First-principles data

Within PET-OMAD-S (machine-learned potential), HfW3Si4 (space group Pmm2) is found to have a G_Hill of 59.29 GPa and a VRH-averaged elastic modulus E of 159.8 GPa.